First-principles data

compound; symmetry; case; theory; result
LiAgSnN2; P-4m2; -; DFT-PBEsol; "second-order elastic constant C44 23.68 GPa; Poisson's ratio (Hill) 0.312; polycrystalline longitudinal sound velocity 4.875 km s⁻¹; polycrystalline transverse sound velocity 2.546 km s⁻¹; Debye temperature from elastic wave velocities 353.9 K"
Hg2Zn5S5Se2; R3m; -; PET-OMat-S (machine-learned potential); "second-order elastic constant C44 22.95 GPa; Poisson's ratio (Hill) 0.309; polycrystalline longitudinal sound velocity 4.130 km s⁻¹; polycrystalline transverse sound velocity 2.170 km s⁻¹; Debye temperature from elastic wave velocities 254.0 K"
In5PSb4; R3m; -; PET-OMat-S (machine-learned potential); "second-order elastic constant C44 15.69 GPa; Poisson's ratio (Hill) 0.299; estimated Vickers hardness (empirical correlation) 2.789 GPa; polycrystalline longitudinal sound velocity 3.500 km s⁻¹; polycrystalline transverse sound velocity 1.874 km s⁻¹; Debye temperature from elastic wave velocities 191.4 K"
SrMgNi4Sn2; R-3m; -; SevenNet-l3i5 (machine-learned potential); "second-order elastic constant C44 24.08 GPa; Poisson's ratio (Hill) 0.354; polycrystalline longitudinal sound velocity 4.014 km s⁻¹; polycrystalline transverse sound velocity 1.908 km s⁻¹; Debye temperature from elastic wave velocities 244.0 K"
GaHfMg2; P4/mmm; -; MACE-MPA-0 (machine-learned potential); "second-order elastic constant C44 65.31 GPa; Poisson's ratio (Hill) 0.212; polycrystalline longitudinal sound velocity 4.503 km s⁻¹; polycrystalline transverse sound velocity 2.722 km s⁻¹; Debye temperature from elastic wave velocities 332.8 K"
InHf2N; P6_3/mmc; -; SevenNet-0 (machine-learned potential); "second-order elastic constant C44 38.15 GPa; Poisson's ratio (Hill) 0.367; polycrystalline longitudinal sound velocity 4.192 km s⁻¹; polycrystalline transverse sound velocity 1.923 km s⁻¹; Debye temperature from elastic wave velocities 250.7 K"
InSmTe2; R-3m; -; PET-OMat-S (machine-learned potential); "second-order elastic constant C44 25.08 GPa; Poisson's ratio (Hill) 0.225; polycrystalline longitudinal sound velocity 2.935 km s⁻¹; polycrystalline transverse sound velocity 1.749 km s⁻¹; Debye temperature from elastic wave velocities 175.6 K"
AlY4S3; I4/mmm; at the lattice parameters of Y4InS3; PET-OMat-S (machine-learned potential); "second-order elastic constant C44 28.72 GPa; Poisson's ratio (Hill) 0.232; polycrystalline longitudinal sound velocity 5.210 km s⁻¹; polycrystalline transverse sound velocity 3.076 km s⁻¹; Debye temperature from elastic wave velocities 354.1 K"
Al3InN2P2; P3m1; -; PET-OMat-S (machine-learned potential); "second-order elastic constant C44 41.71 GPa; Poisson's ratio (Hill) 0.294; estimated Vickers hardness (empirical correlation) 6.876 GPa; polycrystalline longitudinal sound velocity 6.557 km s⁻¹; polycrystalline transverse sound velocity 3.541 km s⁻¹; Debye temperature from elastic wave velocities 463.8 K"
Fe3Ta2Zr; P4/mmm; -; EAM (force field); "second-order elastic constant C44 88.50 GPa; Poisson's ratio (Hill) 0.349; polycrystalline longitudinal sound velocity 4.312 km s⁻¹; polycrystalline transverse sound velocity 2.076 km s⁻¹; Debye temperature from elastic wave velocities 285.3 K"
Al5CuFe4; P4/mmm; -; EAM (force field); "second-order elastic constant C44 58.77 GPa; Poisson's ratio (Hill) 0.339; polycrystalline longitudinal sound velocity 4.540 km s⁻¹; polycrystalline transverse sound velocity 2.243 km s⁻¹; Debye temperature from elastic wave velocities 314.3 K"
FeSi5; I4/mcm; -; PET-OMat-S (machine-learned potential); "second-order elastic constant C44 18.47 GPa; Poisson's ratio (Hill) 0.342; polycrystalline longitudinal sound velocity 6.657 km s⁻¹; polycrystalline transverse sound velocity 3.262 km s⁻¹; Debye temperature from elastic wave velocities 461.0 K"
VRu3; Pm-3m; -; vdW-DF-C09; "second-order elastic constant C44 197.4 GPa; Poisson's ratio (Hill) 0.292; polycrystalline longitudinal sound velocity 6.798 km s⁻¹; polycrystalline transverse sound velocity 3.685 km s⁻¹; Debye temperature from elastic wave velocities 515.8 K"
Ca3SbBrCl2; P4/mmm; -; PET-MAD-S 1.6+D3(BJ) (machine-learned potential); "second-order elastic constant C44 17.76 GPa; Poisson's ratio (Hill) 0.214; polycrystalline longitudinal sound velocity 4.635 km s⁻¹; polycrystalline transverse sound velocity 2.796 km s⁻¹; Debye temperature from elastic wave velocities 295.6 K"
SnAl8; I4/mmm; -; PET-MAD-S 1.6 (machine-learned potential); "second-order elastic constant C44 29.40 GPa; Poisson's ratio (Hill) 0.366; polycrystalline longitudinal sound velocity 5.601 km s⁻¹; polycrystalline transverse sound velocity 2.574 km s⁻¹; Debye temperature from elastic wave velocities 334.9 K"
HgZnS2; P63mc; on the lattice of HgZnSe2; Stillinger-Weber (force field); "second-order elastic constant C44 25.61 GPa; Poisson's ratio (Hill) 0.273; polycrystalline longitudinal sound velocity 4.133 km s⁻¹; polycrystalline transverse sound velocity 2.308 km s⁻¹; Debye temperature from elastic wave velocities 260.7 K"